Computed values

Sc-Hf-Zn-Sn compound ScHfZnSn (P4mm) / PBEsol / theoretical bandgap: 0.00 eV
gallium oxide (GaO) (Imm2), +1% uniaxial strain along [010] / LDA / average volume per atom: 15.1 Å3/atom
I8Br3Cl (P1) / r2SCAN+D3(BJ) / average volume per atom: 41.5 Å3/atom
lanthanum carbide (LaC₈) (P6/mmm) / PBEsol / elastic constant C33: 207.8 GPa / elastic constant C44: 20.31 GPa / isotropic Poisson ratio (VRH): 0.263